Task: estimate the PBEsol result for the band of the O-H stretch of weakly hydrogen-bonded OH bonded to Si (one mode per cell) at the reacting site after the step O-HfCl3* + glycol → O-HfCl2(OCH2CH2OH)* + HCl (earlier: HfCl4 binds at O-H and loses Cl as HCl) on α-cristobalite SiO2(101) surface with 4.9 single silanol groups per nm² (1.6 nm² per periodic cell) (remark: another conformer than in r2SCAN+rVV10; the product may have lower forms).
Answer: mean bond length ⟨r⟩ of the stretching bonds 0.979 Å

Task: estimate the rev-vdW-DF2 result for the band of the C-C stretch of CH3 bonded to C (mixed with the C-C stretch of CH2 bonded to C and Si; one mode per cell) at the reacting site after the step Si-H* + Si(nPr)Cl3 → Si-Si(nPr)Cl2* + HCl on Si(100)-(2×1):H with one H bonded to each Si of every dimer (1.2 nm² per periodic cell) (remark: the product may have lower forms).
Answer: mean bond length ⟨r⟩ of the stretching bonds 1.529 Å

Q: What does PBEsol give for the band of the Si-H stretch of SiH2 bonded to N and O (the higher in wavenumber of 2 such; one mode per cell) at the reacting site before the step O-SiH2(NHtBu)* + H2O → O-SiH2(OH)* + tBuNH2 (earlier: SiH2(NHtBu)2 binds at O-H and loses NHtBu as tBuNH2) on amorphous InGaZnO4 surface with 6.9 OH groups per nm² (1.2 nm² per periodic cell) (remark: one small patch, and a learned potential made the glass)?
A: The mean bond length ⟨r⟩ of the stretching bonds is 1.492 Å.

Task: estimate the r2SCAN+rVV10 result for the band of the Si-N stretch of N bonded to two C and Si (mixed with the symmetric N-C stretch of CH3 bonded to N; one mode per cell) at the reacting site after the step SiMe3(NMe2) → SiMe3* + NMe2* on bare (0001) surface of β-Si3N4 (1.5 nm² per periodic cell) (remark: the product may have lower forms).
Answer: mean bond length ⟨r⟩ of the stretching bonds 1.700 Å, Cartesian interatomic force constant along the bond 22.7 eV/Å² and contrib. of named motion to band 42 %